Calculated properties

When the reaction P (adatom) + Si (top layer) → P (top layer) + Si (adatom) (an adatom's exchange into the top layer) on clean Si(001) 2×1 (lateral cell area of 2.36 nm²) is calculated with r2SCAN+rVV10 (remark: not checked against measurements; a bare dimer is flat rather than buckled in some state; a lower path may exist; a structure isn't fully relaxed; its electronic state is in doubt; the path was followed in a higher electronic state), the activation barrier is 1.60 eV and the reverse barrier is 1.16 eV. We ran HSE06 ΔSCF on r2SCAN+rVV10 geometries on an O atom (in C2H8NOSi; bonded to H and Si; accepting an H bond from O, donating an H bond to O) of the adsorbed product of the step O-SiH(NMe2)2* + H2O → O-SiH(NMe2)(OH)* + HNMe2 (earlier: SiH(NMe2)3 binds at O-H and loses NMe2 as HNMe2) on amorphous SiO2 with 4.1 OH per nm² (coverage 0.69 per nm²) (remark: its lab check passed, but had no case like this; one small patch, and a learned potential made the glass; the surface is metastable, as it has a lower form; the product may have lower forms) and found that its core-level O 1s binding energy (from the vacuum level of the adsorbate-free surface, calibrated to one measured line) is 538.04 eV and its core-level O 1s binding-energy shift (relative to the substrate's own line) is -0.13 eV. We ran optB88-vdW//rev-vdW-DF2 on CCHCHCHCCHC adsorbed on Ir(111) (remark: the same calculation in rev-vdW-DF2 missed its lab check) and found that its formation energy (against CH4(g) and H2(g)) is 6.83 eV. We ran HSE06 + transition-state theory with a kT/h prefactor on a Si DB backed by three Si atoms near the Si(001)/Si2N2O interface (1.0 Å into the Si from interface 2, total charge +1, reaction: Si-H + H on an anion → bare Si + H2) (remark: one path at one site in one model; the H2 is bound to the site; this method missed its lab check) and found that its log10 of the zero-point-corrected forward rate per second (at 125 °C) is 4.5 and its log10 of the zero-point-corrected forward rate per second (at 400 °C) is 8.2.